According to r²SCAN, Ta2WFe (space group P4/mmm) has a magnetic moment of 0.2 μB per atom.
At the LDA level, a 2D sheet of InSb2Se (bilayer, 0° twist, Sb atop Sb) shows a density of states within about 0.2 eV of the Fermi level of 0.352 states/eV per atom and a binding energy of the two layers of 0.512 J/m².